{"formula": "LuNiAl", "sg": "P-62m", "xc": "r²SCAN", "E_form [eV atom⁻¹]": -0.63}
{"formula": "SrIr", "sg": "P63/mmc", "xc": "r²SCAN+rVV10", "partial DOS of Sr 4d states at EF per eV and Sr atom": 0.43, "partial DOS of Ir 5d states at EF per eV and Ir atom": 0.78}
{"formula": "Ni8ZnP2", "sg": "P-1", "xc": "r²SCAN", "imaginary part of the interband dielectric function at 3 eV": 11, "imaginary part of the interband dielectric function at 5 eV": 7.1}
{"formula": "Sc3Zn7Al2", "sg": "R-3m", "xc": "r²SCAN", "Sc 3d electron count per atom (filled states)": 2.2, "EF-referenced center of mass of the occupied Sc 3d partial DOS [eV]": -1.49, "Zn 3d electron count per atom (filled states)": 9.9, "EF-referenced center of mass of the occupied Zn 3d partial DOS [eV]": -7.72, "Al 3p electron count per atom (filled states)": 3.0, "EF-referenced center of mass of the occupied Al 3p partial DOS [eV]": -3.83}
{"formula": "Mo4ZnGaC2", "sg": "P-6m2", "xc": "r²SCAN", "average Bader volume per Mo atom [Å³]": 14.0, "average Bader volume per Zn atom [Å³]": 15.5, "average Bader volume per Ga atom [Å³]": 15.9, "average Bader volume per C atom [Å³]": 9.1}
{"formula": "Ge(NH2)2F2", "sg": "C2/m", "xc": "r²SCAN+rVV10", "E_form [eV atom⁻¹]": -1.12}
{"formula": "C10H10Cl4MnN2", "sg": "C2/c", "xc": "r²SCAN+rVV10", "effective mass of electrons at an angle of 20° to [10−1] [mₑ]": 6.8, "effective mass of electrons at an angle of 25° to [101] [mₑ]": 14, "effective mass of electrons along the crystallographic b axis [mₑ]": 15}
{"formula": "YbPdIn2", "sg": "Cmcm", "xc": "r²SCAN", "worst-axis ρ0λ [×10⁻¹⁶ Ω m²]": 16.3}
{"formula": "InSbO4", "sg": "I41md", "xc": "r²SCAN", "mh* (ab plane) [mₑ]": 1.6, "mh* (∥ c) [mₑ]": 2.6}
{"formula": "Ni2CuAuZn4", "sg": "R-3m", "xc": "r²SCAN", "imaginary part of the interband dielectric function at 0.5 eV": 95, "imaginary part of the interband dielectric function at 0.75 eV": 27, "imaginary part of the interband dielectric function at 1 eV": 11, "imaginary part of the interband dielectric function at 1.25 eV": 8.8, "imaginary part of the interband dielectric function at 1.5 eV": 9.4, "imaginary part of the interband dielectric function at 2 eV": 7.3}
{"formula": "Ca2Ni3PdP4", "sg": "P-4m2", "xc": "r²SCAN", "V/N [Å³/atom]": 15.0}
{"formula": "CsAgMgS2", "sg": "Cmme", "xc": "r²SCAN+rVV10", "Pugh's ductility index (B/G)": 2.07, "speed of longitudinal sound waves [km s⁻¹]": 3.25, "transverse wave speed cT [km s⁻¹]": 1.76, "mean sound velocity vm [km s⁻¹]": 1.96, "Debye temperature [K]": 195, "κ_min [W/m-K]": 0.42}
{"formula": "AgGaAl4S8", "sg": "P-42m", "xc": "r²SCAN", "principal component of the electric field gradient at the silver site [×10²¹ V/m²]": -6.28, "η of the EFG at Ag": 0.00, "principal component of the electric field gradient at the gallium site [×10²¹ V/m²]": -0.94, "η of the EFG at Ga": 0.00, "magnitude of the Ga quadrupole coupling constant [MHz]": 3.88, "highest-frequency Ga NQR line [MHz]": 1.94}
{"formula": "C12H32N2O20P4Sn6", "sg": "P-1", "xc": "r²SCAN+rVV10", "electron effective mass along a direction 2° from [100] [mₑ]": 0.85, "electron effective mass at 2° from the normal to the ac plane [mₑ]": 6.9, "effective mass of electrons along the ab-plane normal [mₑ]": 8.7}
{"formula": "K9Fe2S7", "sg": "P213", "xc": "r²SCAN+rVV10", "average Bader volume per K atom [Å³]": 22.0, "average Bader volume per Fe atom [Å³]": 14.6, "average Bader volume per S atom [Å³]": 38.1}
{"formula": "CsBa(BH4)3", "sg": "P21212", "xc": "r²SCAN shifted to the HSE06 gap", "n(0)": 1.61, "high-frequency dielectric constant": 2.58, "589 nm refractive index": 1.62, "optical anisotropy Δn in the long-wavelength limit": 0.005, "Δn at 589 nm": 0.005, "V-number": 47}
{"formula": "La5PdIn2", "sg": "Pbam", "xc": "r²SCAN", "imaginary part of the interband dielectric function at 3 eV": 8.3, "imaginary part of the interband dielectric function at 5 eV": 6.1}
{"formula": "La2MgCSb", "sg": "P4/mmm", "xc": "r²SCAN", "La 5d electron count per atom (filled states)": 2.1, "La 4f electron count per atom (filled states)": 0.2, "EF-referenced center of mass of the occupied La 4f partial DOS [eV]": -1.77, "C 2p electron count per atom (filled states)": 3.5, "EF-referenced center of mass of the occupied C 2p partial DOS [eV]": -2.27, "Sb 5s electron count per atom (filled states)": 1.5}
{"formula": "CaRhIn", "sg": "Pnma", "xc": "r²SCAN", "unscreened Drude plasma energy [eV]": 4.35, "smallest principal Drude plasma energy ħω_p [eV]": 4.03, "lowest bulk plasmon energy [eV]": 10.83, "localized surface plasmon resonance quality factor −ε1/ε2 at 633 nm": 0.51, "solar-weighted absorptance of an optically thick sample [%]": 37, "luminous transmittance of a 10 nm thick film [%]": 29}
{"formula": "Sr3CrSb2O9", "sg": "P-3m1", "xc": "r²SCAN+U", "worst-axis ρ0λ [×10⁻¹⁶ Ω m²]": 72.9, "degree of transport spin polarisation [%]": 11}
{"formula": "C13H15Cl2NO2", "sg": "P-1", "xc": "r²SCAN with spin–orbit coupling", "VB spin splitting [meV]": 0.00, "coefficient α of the SOC-induced valence-band spin splitting [eV Å]": 0.00, "conduction-band spin splitting Δc [meV]": 0.00, "spin-splitting parameter α of the conduction band [eV Å]": 0.00}
{"formula": "L10 NiZn", "xc": "r²SCAN", "CIELAB lightness L*": 80, "redness (a*)": -3, "b*": 14, "colour coordinate C* (CIELAB)": 14}
{"formula": "Tm5Ir3", "sg": "P63/mcm", "xc": "r²SCAN", "σ_abs/V for a small spherical nanoparticle in water at λ = 400–700 nm [μm²/μm³]": 14, "σ_abs/V for a small spherical nanoparticle in water at λ = 700–1350 nm [μm²/μm³]": 4.1}
{"formula": "PbCu2(TeO3)2Cl2", "sg": "P21", "xc": "r²SCAN", "bulk modulus K [GPa]": 47}
{"formula": "Sc2Hf2N3", "sg": "C2/m", "xc": "r²SCAN", "unscreened Drude plasma energy [eV]": 3.05, "smallest principal Drude plasma energy ħω_p [eV]": 2.91, "lowest bulk plasmon energy [eV]": 14.24, "solar-weighted absorptance of an optically thick sample [%]": 50, "luminous transmittance of a 10 nm thick film [%]": 30, "width of the hyperbolic region [eV]": 0.00}
{"formula": "SrNi3Si2", "sg": "P63/mmc", "xc": "r²SCAN", "V/N [Å³/atom]": 15.8}
{"formula": "Ba2AuBi3", "sg": "Pmm2", "xc": "r²SCAN+rVV10", "reflection dip wavelength λ_dip [nm]": 740, "reflectivity at the dip [%]": 39}
{"formula": "NbVRhPt", "sg": "Pmmm", "xc": "r²SCAN", "second-order elastic constant C11 [GPa]": 293, "second-order elastic constant C12 [GPa]": 160, "second-order elastic constant C13 [GPa]": 193, "second-order elastic constant C22 [GPa]": 423, "second-order elastic constant C23 [GPa]": 155, "second-order elastic constant C33 [GPa]": 313}
{"formula": "K2Pu2Cl7", "sg": "Cmmm", "xc": "r²SCAN+rVV10", "abs(m_spin) on Pu (SOC) [μB]": 4.98, "net spin moment μS from a spin-orbit calculation [μB per formula unit]": 10.72}
{"formula": "CaNbF7", "sg": "P21/m", "xc": "r²SCAN", "shear modulus μ [GPa]": 26.2, "elastic modulus [GPa]": 69.2, "Poisson ratio (ν)": 0.32, "crystallographic density Dx [g cm⁻³]": 4.07, "bulk modulus B [GPa]": 63.6, "A^U": 1.9}
{"formula": "C13H12ClCuN9S", "sg": "Cmc21", "xc": "r²SCAN+rVV10", "magnitude of the S quadrupole coupling constant [MHz]": 36.1, "highest-frequency S NQR line [MHz]": 18.0, "principal component of the electric field gradient at the chlorine site [×10²¹ V/m²]": -4.03, "η of the EFG at Cl": 0.34, "magnitude of the Cl quadrupole coupling constant [MHz]": 7.96, "highest-frequency Cl NQR line [MHz]": 4.06}
{"formula": "Sr2ZnSe3", "sg": "Pnma", "xc": "r²SCAN+rVV10", "calculated minimum direct band gap [eV]": 2.42}